In2GaCrCl6 (R-3) was studied in r²SCAN+U+rVV10, where its in-plane electron effective mass m*_ab equals 2.1 m₀ and its electron effective mass along c equals 14 m₀.